First-principles data

crystal; symmetry; system; theory; remark; result
La6In2N; Fm-3m; -; PBEsol+SOC; -; density of states within about 0.2 eV of the Fermi level 0.963 states/eV per atom
ordered SiS1.5Se0.5; #42; at 12 GPa; HSEsol; -; density of states within about 0.2 eV of the Fermi level 0.288 states/eV per atom
FeTa2Ga2; P4/mbm; -; DFT-LDA; -; "density of states within about 0.2 eV of the Fermi level 0.602 states/eV per atom; spin polarisation near the Fermi level 21.40 %; largest spin moment on one atom 1.878 μB"
CaLiGa3; I-4m2; -4.5% uniaxial strain along [100]; DFT-LDA; -; "density of states within about 0.2 eV of the Fermi level 0.361 states/eV per atom; energy relative to the unstrained cell 8.940 meV/atom; uniaxial stress, positive in tension -3.001 GPa"
PdCo6Rh; #187; -; LAK; -; "density of states within about 0.2 eV of the Fermi level 0.724 states/eV per atom; spin polarisation near the Fermi level -64.63 %; largest spin moment on one atom 2.027 μB"
Ga3CuNiPdY3; #174; on the lattice of Y3PdNiCuAl3; r²SCAN; -; density of states within about 0.2 eV of the Fermi level 0.663 states/eV per atom
AlCoRuZr; #216; -; r2SCAN-L; -; density of states within about 0.2 eV of the Fermi level 0.113 states/eV per atom
ordered In0.5Ga0.5Bi; #122; +1.2% biaxial strain in the (001) plane; GGA-PBEsol; -; "density of states within about 0.2 eV of the Fermi level 0.087 states/eV per atom; energy relative to the unstrained cell 1.345 meV/atom; mean in-plane stress, positive in tension 0.576 GPa"
GaCu2PdSc4; #166; +0.5% biaxial strain in the (11-20) plane; r²SCAN; -; "density of states within about 0.2 eV of the Fermi level 0.672 states/eV per atom; energy relative to the unstrained cell 0.407 meV/atom; mean in-plane stress, positive in tension 0.863 GPa"
Ni3Co5; #119; -; GGA-PBEsol; -; "density of states within about 0.2 eV of the Fermi level 0.991 states/eV per atom; spin polarisation near the Fermi level -70.96 %; largest spin moment on one atom 1.714 μB"
Ti2TaSi3; Cmmm; -; r²SCAN; -; density of states within about 0.2 eV of the Fermi level 0.585 states/eV per atom
ZrS; P4/nmm; +1.5% biaxial strain in the (110) plane; LAK; -; "density of states within about 0.2 eV of the Fermi level 0.674 states/eV per atom; mean Fermi velocity 4.258 10⁵ m/s; energy relative to the unstrained cell 5.618 meV/atom; mean in-plane stress, positive in tension 3.217 GPa"
NiCo3Ta2Si4; #115; -; PBEsol+SOC; doubtful; density of states within about 0.2 eV of the Fermi level 0.517 states/eV per atom
Sn2InNi4Sb; #139; -; HSE; -; density of states within about 0.2 eV of the Fermi level 0.490 states/eV per atom
Nb3CrC2N2; #156; -; GGA-PBEsol; -; density of states within about 0.2 eV of the Fermi level 0.344 states/eV per atom
Ir3CrLa2P4; #115; -; optB88-vdW; -; "density of states within about 0.2 eV of the Fermi level 0.391 states/eV per atom; spin polarisation near the Fermi level 12.62 %; largest spin moment on one atom 2.495 μB"